Simulation summary

formula  space group  system  method  remark  density of states within about 0.4 eV of the Fermi level [states/eV per atom]
RuCu$_{2}$Al$_{3}$  P4/mmm  neutral Al vacancy defect (8-fold site), cell size N$_{atoms}$ = 24  vdW-DF3-opt2  doubtful  0.285